Calculated properties

compound; symmetry; method; mean Bader charge (Tl) [e]; mean Bader charge (La) [e]; mean Bader charge (Sm) [e]; mean Bader charge (Te) [e]
Tl₃LaSm₂Te₆; C2/m; r2SCAN+rVV10; 0.49; 1.72; 1.74; -1.12